Computed values

HfSnO4 (space group P2/m, monoclinic), temperature: 300, mass of: Hf, mass: 118.7; Boltzmann equation in PET-MAD, on a structure that the potential relaxed and DFT didn't, with Hf's mass set to 118.7; MLIP-BTE ⟨κ_l⟩ at 300 K with one element assigned a different mass 24.33 W m-1 K-1; lattice thermal conductivity along the most conductive direction at 300 K from the Boltzmann transport equation (machine-learned potential, atomic mass of one element changed) 29.71 W m-1 K-1; lowest directional κ_L at 300 K from the phonon Boltzmann transport equation using a machine-learning interatomic potential, with one element's mass modified 20.16 W m-1 K-1; κ_lat anisotropy (max/min) at 300 K from the phonon BTE using an ML potential, with mass substitution on one element 1.47; average κ_L at 300 K without isotope scattering (MLIP, BTE, one element's mass altered) 24.83 W m-1 K-1; phonon ⟨Γ/ω⟩ at 300 K (MLIP, BTE, modified mass for one element) 1.09 %
NiPtTeO6 (space group P312, trigonal), temperature: 300, mass of: Ni, mass: 24.3; Boltzmann equation in PET-OMat, on a structure that the potential relaxed and DFT didn't, with Ni's mass set to 24.3; MLIP-BTE ⟨κ_l⟩ at 300 K with one element assigned a different mass 13.27 W m-1 K-1; lattice thermal conductivity along the most conductive direction at 300 K from the Boltzmann transport equation (machine-learned potential, atomic mass of one element changed) 16.86 W m-1 K-1; lowest directional κ_L at 300 K from the phonon Boltzmann transport equation using a machine-learning interatomic potential, with one element's mass modified 6.09 W m-1 K-1; κ_lat anisotropy (max/min) at 300 K from the phonon BTE using an ML potential, with mass substitution on one element 2.77; average κ_L at 300 K without isotope scattering (MLIP, BTE, one element's mass altered) 13.53 W m-1 K-1; phonon ⟨Γ/ω⟩ at 300 K (MLIP, BTE, modified mass for one element) 1.29 %
Na6MgBr8 (space group Fm-3m, cubic), temperature: 300, mass of: Na, mass: 80.0; Boltzmann equation in PET-MAD, on a structure that the potential relaxed and DFT didn't, with Na's mass set to 80; MLIP-BTE ⟨κ_l⟩ at 300 K with one element assigned a different mass 0.75 W m-1 K-1; lattice thermal conductivity along the most conductive direction at 300 K from the Boltzmann transport equation (machine-learned potential, atomic mass of one element changed) 0.75 W m-1 K-1; lowest directional κ_L at 300 K from the phonon Boltzmann transport equation using a machine-learning interatomic potential, with one element's mass modified 0.75 W m-1 K-1; κ_lat anisotropy (max/min) at 300 K from the phonon BTE using an ML potential, with mass substitution on one element 1.00; average κ_L at 300 K without isotope scattering (MLIP, BTE, one element's mass altered) 0.75 W m-1 K-1; phonon ⟨Γ/ω⟩ at 300 K (MLIP, BTE, modified mass for one element) 5.17 %
wurtzite indium nitride (space group P6_3mc, hexagonal), temperature: 300, mass of: N, mass: 1.0; Boltzmann equation in PET-MAD, on a structure that the potential relaxed and DFT didn't, with N's mass set to 1 (remark: without scattering by electrons); MLIP-BTE ⟨κ_l⟩ at 300 K with one element assigned a different mass 131.27 W m-1 K-1; lattice thermal conductivity along the most conductive direction at 300 K from the Boltzmann transport equation (machine-learned potential, atomic mass of one element changed) 149.67 W m-1 K-1; lowest directional κ_L at 300 K from the phonon Boltzmann transport equation using a machine-learning interatomic potential, with one element's mass modified 122.06 W m-1 K-1; κ_lat anisotropy (max/min) at 300 K from the phonon BTE using an ML potential, with mass substitution on one element 1.23; average κ_L at 300 K without isotope scattering (MLIP, BTE, one element's mass altered) 133.05 W m-1 K-1; κ_L along a at 300 K (MLIP + BTE, one element's mass changed) 122.06 W m-1 K-1
HfSn2O6 (space group Pnnm, orthorhombic), temperature: 300, grain: 20, mass of: Sn, mass: 178.5; Boltzmann equation in PET-MAD, on a structure that the potential relaxed and DFT didn't, with Sn's mass set to 178.5; MLIP-BTE ⟨κ_l⟩ at 300 K with one element assigned a different mass 29.62 W m-1 K-1; lattice thermal conductivity along the most conductive direction at 300 K from the Boltzmann transport equation (machine-learned potential, atomic mass of one element changed) 40.37 W m-1 K-1; lowest directional κ_L at 300 K from the phonon Boltzmann transport equation using a machine-learning interatomic potential, with one element's mass modified 21.76 W m-1 K-1; κ_lat anisotropy (max/min) at 300 K from the phonon BTE using an ML potential, with mass substitution on one element 1.86; average κ_L at 300 K without isotope scattering (MLIP, BTE, one element's mass altered) 30.88 W m-1 K-1; phonon ⟨Γ/ω⟩ at 300 K (MLIP, BTE, modified mass for one element) 0.94 %
Pt2SnS6 (space group P-31m, trigonal), temperature: 300, mass of: Sn, mass: 178.5; Boltzmann equation in PET-MAD, on a structure that the potential relaxed and DFT didn't, with Sn's mass set to 178.5; MLIP-BTE ⟨κ_l⟩ at 300 K with one element assigned a different mass 20.53 W m-1 K-1; average κ_L at 300 K without isotope scattering (MLIP, BTE, one element's mass altered) 22.01 W m-1 K-1; phonon ⟨Γ/ω⟩ at 300 K (MLIP, BTE, modified mass for one element) 0.64 %; coherence fraction κ_C/κ_L at 300 K (MLIP, BTE, one element's mass changed) 0.98 %; four-phonon scattering fraction for heat-carrying phonons at 300 K (BTE, MLIP, one element's mass changed) 3.6 %; phonon mean free path at 50% cumulative lattice thermal conductivity at 300 K (BTE, machine-learning potential, one element's mass changed) 111.7 nm
Na3TeF (space group Pm-3m, cubic), temperature: 300, mass of: F, mass: 1.0; Boltzmann equation in PET-MAD, on a structure that the potential relaxed and DFT didn't, with F's mass set to 1; MLIP-BTE ⟨κ_l⟩ at 300 K with one element assigned a different mass 3.21 W m-1 K-1; lattice thermal conductivity along the most conductive direction at 300 K from the Boltzmann transport equation (machine-learned potential, atomic mass of one element changed) 3.21 W m-1 K-1; lowest directional κ_L at 300 K from the phonon Boltzmann transport equation using a machine-learning interatomic potential, with one element's mass modified 3.21 W m-1 K-1; κ_lat anisotropy (max/min) at 300 K from the phonon BTE using an ML potential, with mass substitution on one element 1.00; average κ_L at 300 K without isotope scattering (MLIP, BTE, one element's mass altered) 3.24 W m-1 K-1; phonon ⟨Γ/ω⟩ at 300 K (MLIP, BTE, modified mass for one element) 2.30 %
Y4O4S3 (space group Amm2, orthorhombic), temperature: 300, mass of: Y, mass: 175.0; Boltzmann equation in PET-MAD, on a structure that the potential relaxed and DFT didn't, with Y's mass set to 175; MLIP-BTE ⟨κ_l⟩ at 300 K with one element assigned a different mass 6.12 W m-1 K-1; average κ_L at 300 K without isotope scattering (MLIP, BTE, one element's mass altered) 6.14 W m-1 K-1; phonon ⟨Γ/ω⟩ at 300 K (MLIP, BTE, modified mass for one element) 1.61 %; coherence fraction κ_C/κ_L at 300 K (MLIP, BTE, one element's mass changed) 4.18 %; four-phonon scattering fraction for heat-carrying phonons at 300 K (BTE, MLIP, one element's mass changed) 5.9 %; phonon mean free path at 50% cumulative lattice thermal conductivity at 300 K (BTE, machine-learning potential, one element's mass changed) 19.2 nm
BiMnTiO5 (space group Pbam, orthorhombic), temperature: 300, mass of: Ti, mass: 178.5; Boltzmann equation in PET-OMat, on a structure that the potential relaxed and DFT didn't, with Ti's mass set to 178.5; MLIP-BTE ⟨κ_l⟩ at 300 K with one element assigned a different mass 1.70 W m-1 K-1; lattice thermal conductivity along the most conductive direction at 300 K from the Boltzmann transport equation (machine-learned potential, atomic mass of one element changed) 2.03 W m-1 K-1; lowest directional κ_L at 300 K from the phonon Boltzmann transport equation using a machine-learning interatomic potential, with one element's mass modified 1.48 W m-1 K-1; κ_lat anisotropy (max/min) at 300 K from the phonon BTE using an ML potential, with mass substitution on one element 1.38; average κ_L at 300 K without isotope scattering (MLIP, BTE, one element's mass altered) 1.70 W m-1 K-1; phonon ⟨Γ/ω⟩ at 300 K (MLIP, BTE, modified mass for one element) 5.12 %
zinc gallium telluride (ZnGa2Te4) (space group I-4, tetragonal), temperature: 300, mass of: Zn, mass: 200.6; Boltzmann equation in PET-MAD, on a structure that the potential relaxed and DFT didn't, with Zn's mass set to 200.6; MLIP-BTE ⟨κ_l⟩ at 300 K with one element assigned a different mass 4.35 W m-1 K-1; lattice thermal conductivity along the most conductive direction at 300 K from the Boltzmann transport equation (machine-learned potential, atomic mass of one element changed) 4.42 W m-1 K-1; lowest directional κ_L at 300 K from the phonon Boltzmann transport equation using a machine-learning interatomic potential, with one element's mass modified 4.20 W m-1 K-1; κ_lat anisotropy (max/min) at 300 K from the phonon BTE using an ML potential, with mass substitution on one element 1.05; average κ_L at 300 K without isotope scattering (MLIP, BTE, one element's mass altered) 4.59 W m-1 K-1; phonon ⟨Γ/ω⟩ at 300 K (MLIP, BTE, modified mass for one element) 0.80 %
CuCdSi3As5 (space group P1), temperature: 300, mass of: Cd, mass: 65.0; Boltzmann equation in PET-MAD, on a structure that the potential relaxed and DFT didn't, with Cd's mass set to 65; MLIP-BTE ⟨κ_l⟩ at 300 K with one element assigned a different mass 10.32 W m-1 K-1; lattice thermal conductivity along the most conductive direction at 300 K from the Boltzmann transport equation (machine-learned potential, atomic mass of one element changed) 10.91 W m-1 K-1; lowest directional κ_L at 300 K from the phonon Boltzmann transport equation using a machine-learning interatomic potential, with one element's mass modified 9.72 W m-1 K-1; κ_lat anisotropy (max/min) at 300 K from the phonon BTE using an ML potential, with mass substitution on one element 1.12; average κ_L at 300 K without isotope scattering (MLIP, BTE, one element's mass altered) 10.42 W m-1 K-1; phonon ⟨Γ/ω⟩ at 300 K (MLIP, BTE, modified mass for one element) 0.75 %